| compound | space group | theory | remark | result |
|---|---|---|---|---|
| monoclinic RuNiGeSi | P2_1, #4 | DFT (PBE) | doubtful | G_Hill 81.53 GPa; VRH-averaged elastic modulus E 212.0 GPa; Hill-averaged Poisson ratio 0.300; vL (polycrystal) 5.869 km s⁻¹; transverse acoustic velocity vT in polycrystalline form 3.137 km s⁻¹; θD from the mean sound velocity 443.1 K |
| chalcopyrite CdSiAs2 | I-42d | DFT (r2SCAN) | - | G_Hill 34.72 GPa; VRH-averaged elastic modulus E 89.06 GPa; second-order elastic constant C11 104.9 GPa; second-order elastic constant C12 49.34 GPa; second-order elastic constant C13 54.68 GPa; second-order elastic constant C33 88.64 GPa |
| monoclinic Al2InGaP4 | Pm, #6 | PET-MAD-S 1.6 (machine-learned potential) | - | G_Hill 42.21 GPa; VRH-averaged elastic modulus E 106.9 GPa; E_mix (ref. In3GaP4 and Al3GaP4, both Pm) 10.99 meV/atom; Hill-averaged Poisson ratio 0.266; Vickers hardness (empirical model) 6.373 GPa; vL (polycrystal) 6.181 km s⁻¹ |
| trigonal Na3S2O | P3, #143 | DFT (PBE) | doubtful: the cell is unstable against strain in DFT | G_Hill 10.94 GPa; VRH-averaged elastic modulus E 29.31 GPa; Hill-averaged Poisson ratio 0.339; vL (polycrystal) 4.653 km s⁻¹; transverse acoustic velocity vT in polycrystalline form 2.296 km s⁻¹; θD from the mean sound velocity 283.3 K |